Simulation summary

OH-terminated amorphous HfO2 (6.7 OH nm⁻²), surface Hf atom (bonded to 6 O, and to Cl of the adsorbate; 3.3 Å below the adsorbate-free surface's top heavy atom) beside intact adsorbed GaCl3, θ = 0.84 nm⁻² by r²SCAN+rVV10 (remark: one small patch, and a learned potential made the glass; a bond of the surface opens) -> d_min(Hf–O) 1.97 Å, distance from Hf to its farthest bonded O neighbor 2.36 Å, substrate–adsorbate bond distance d(Hf–Cl) 3.05 Å